DFT results

| compound | space group | case | theory | remark | result |
|---|---|---|---|---|---|
| O-Hf2 dangling bond near the amorphous-HfO₂/monolayer-WSe₂ heterointerface | - | 1.5 Å into the amorphous HfO2 from interface 1, total charge 0, reaction: O-H + H′2 → O-H′ + HH′ | HSE06+D3(BJ) | one path at one site in one model; not checked against measurements | forward activation energy 1.98 eV; reverse energy barrier 1.91 eV; reaction energy 0.08 eV |
| diamond cubic silicon | Fd3̄m | K interstitial (Kᵢ), charge +1, no free-carrier scattering, 1e20 defects/cm³, 300 K, relaxation-time approximation | PBEsol (partly with r2SCAN force constants) + T-matrix and Boltzmann transport | the same calculation in r2SCAN missed its lab check on dopants that give free carriers | phonon frequency f_50 at 50% of the accumulated κph 1.5 THz; MFP below which phonons contribute 50% of the lattice thermal conductivity 1800 nm |
| surface reaction HCO_ads → CH_ads + O_ads on single-crystal Rh(211) | - | - | harmonic transition-state theory on optB88-vdW//rev-vdW-DF2 | the same calculation in rev-vdW-DF2 missed its lab check on barriers | log10 kf(200 °C) in s⁻¹ 5.7; log10 kf(300 °C) in s⁻¹ 7.0; log10 kf(400 °C) in s⁻¹ 7.9; 300 °C reverse rate constant per site at unit coverages, log10(k/s⁻¹) 3.3 |
| 3C-silicon carbide | F4̄3m | substitutional Se impurity at the C site (Se_C), charge +1, 1 unpaired electron, no free-carrier scattering, 1e20 defects/cm³ | PBEsol (partly with r2SCAN force constants) + T-matrix and Boltzmann transport | the same calculation in r2SCAN missed its lab check on dopants that give free carriers; the defect's scattering is probably a little low; leaves out scattering by the defect's spin or reorientation; may not be converged in the phonon mesh | phononic thermal conductivity kph at 200 K 278 W/(m K); phononic thermal conductivity kph at 400 K 155 W/(m K); phononic thermal conductivity kph at 600 K 110 W/(m K) |
| 4H hexagonal CaTiO3 | - | stress-free | r2SCAN+rVV10 | not checked against measurements; the 4H hexagonal cell's phonons weren't tested | energy relative to perovskite 497.8 meV per formula unit |
| substrate-free Hf₀.₅Zr₀.₅O₂ film 6 cation layers thick, cut parallel to the (110) plane of the monoclinic P21/c crystal | - | Hf and Zr in alternate planes, bare | one-shot HSE06 on r2SCAN+rVV10 orbitals and geometries | this method missed its lab check; the k-mesh can miss a band edge | ionisation potential from the bulk valence band maximum averaged over the two faces 6.84 eV |
| gas-phase dissociative electron attachment e⁻ + InCpMe → InCp⁻ (rearranged) + CH3 | - | - | r2SCAN-D4//ωB97X-D3(BJ) | not checked against measurements | 0 K thermochemical limit for the reaction 0.29 eV |
| the aqueous cleavage of the Ti-O bond of Ti(OH)3-OTi(OH)3 (a cluster model of TiO2) by OH⁻ | - | 3 further explicit waters, etchant at 1 mol/L, hydrolysis | PBE0-D3(BJ)/SMD//B3LYP-D4 | this method missed its lab check; includes the metal's uptake of water; the metal may hold too few waters; forms with a further bridge, which can be much lower, were left out | complexation free energy at 25 °C (reactant complex minus separated reactants) -42.9 kJ mol⁻¹; ΔGTS relative to the free reactants for Ti–O bond scission at 25 °C -1.2 kJ mol⁻¹; ΔG of the product complex vs. separated reactants (25 °C) -21.2 kJ mol⁻¹ |
| wurtzite-structure AlN containing 8.33 at.% zinc and 8.33 at.% hafnium relative to total cations | - | (0001) film at -1% biaxial strain, one quasi-random Al40Zn4Hf4N48 cell, single domain | DFT (LDA) | not checked against measurements | C11 369 GPa; C12 160 GPa; C13 125 GPa; C33 339 GPa; C44 96 GPa |
| pair of neutral Na and Y atoms in vacuum | - | lowest electronic state found, spin-unrestricted | scalar-relativistic r2SCAN | - | net unpaired electron count at an internuclear distance of 2.6 Å 2; net unpaired electron count at an internuclear distance of 2.8 Å 2 |
| rock-salt magnesia | - | substitutional B impurity at the Mg site (B_Mg), charge 0, spin 1/2, about C3v symmetry, nucleus: Mg with 6 O at 2.03 to 2.12 Å and 1 B at 2.53 Å, 2.53 Å from the atom with the most spin, mean of 3 alike | DFT-HSE06 | the isotropic part lacks core polarization | ²⁵Mg isotropic hyperfine coupling constant -3.63 MHz; ²⁵Mg axial hyperfine parameter b (A∥ = a + 2b) -0.15 MHz |
| the reaction BO* → B* + O* on Si-terminated TaSi2(10-12) | - | - | RPBE//rev-vdW-DF2 | - | activation energy from the adsorbed reactant 0.69 eV |
| SiClCH3(a) → SiCH3(a) + Cl(a) on the Ir(111) facet | - | - | harmonic transition-state theory on RPBE//rev-vdW-DF2 | - | log10 kf(200 °C) in s⁻¹ 11.1; log10 kf(300 °C) in s⁻¹ 11.4; log10 kf(400 °C) in s⁻¹ 11.7; 300 °C reverse rate constant per site at unit coverages, log10(k/s⁻¹) 10.3 |
| (Ga, H) co-doped anatase TiO₂ (2 Ga_Ti + 2 H_i in 8 f.u.) | - | lowest arrangement found, stress-free, space group P21, the ideal anatase cell's axes a ≤ b | PBEsol on r2SCAN+rVV10 geometries | not checked against measurements | site-averaged aa component of the O Born effective charge tensor -2.96 e; mean O BEC along b -2.96 e; average dynamical effective charge of oxygen in the c direction -2.37 e; site-averaged aa component of the H Born effective charge tensor 0.86 e; mean H BEC along b 0.86 e; average dynamical effective charge of hydrogen in the c direction 0.39 e |
| titanium disilicide (TiSi₂) | Fddd | Fe interstitial (Feᵢ) | DFT-r2SCAN | not checked against measurements | impurity formation energy of Fe with μ_Fe = E_bulk(Fe) 1.74 eV |
| pair of neutral As and Lu atoms in vacuum | - | lowest electronic state found | scalar-relativistic r2SCAN | - | energy of the second-lowest electron configuration found relative to the lowest at r = 1.1 Å 0.94 eV; energy of the second-lowest electron configuration found relative to the lowest at r = 1.2 Å 0.34 eV; energy of the second-lowest electron configuration found relative to the lowest at r = 1.3 Å 0.14 eV; energy of the second-lowest electron configuration found relative to the lowest at r = 1.4 Å 0.53 eV; energy of the second-lowest electron configuration found relative to the lowest at r = 1.5 Å 0.40 eV; energy of the second-lowest electron configuration found relative to the lowest at r = 1.6 Å 0.30 eV |